Computed values

crystal; symmetry; theory; CBM effective mass [m_0]
Rb₂U₃OsO₁₂; C2/m; r²SCAN; 16.00
indium oxide fluoride (InOF); P4₁2₁2; r²SCAN; 0.31
C₆H₈Cl₂N₄; C2/c; r2SCAN+rVV10; 21.00
C₁₃H₁₃O₅PW; P1̄; r2SCAN+rVV10; 5.40
Li₆ZnF₈; Fm3̄m; r²SCAN; 0.74
MgZn(SO₄)₂; P2₁/c; r²SCAN; 0.56
Sr₃ZnTc₂O₉; P3̄m1; r²SCAN; 1.70
C₉H₈N₂O₆; P1̄; r2SCAN+rVV10; 4.00
ZrSn₂Cl₈; C2/m; r2SCAN+rVV10; 1.20
ZnTiF6; R-3; r²SCAN; 24.00
C10H13N2O7Re; P-1; r2SCAN+rVV10; 13.00
LuInO₃; Pnma; r²SCAN; 0.35
TbBi₂O₄Br; P4/mmm; r²SCAN; 0.27
CoSbP; Pbca; r²SCAN; 1.00
RbCaI₃; Cmcm; r2SCAN+rVV10; 0.67
C₆H₈O₃; P2₁/c; r2SCAN+rVV10; 4.60